At the rVV10 level, HfZrPtTe5S (space group Cm) shows an energy of mixing from HfZrPtS6 and HfZrPtTe6 in the Cm structure of 36.25 meV/atom.